When CH4 on the (0001) face of low-quartz SiO2 bearing 9.7 geminal silanol groups per nm² (coverage 0.70 per nm², intact) is calculated with r²SCAN+rVV10 (remark: this method missed its lab check), the adsorption energy (negative if bound) is -0.16 eV.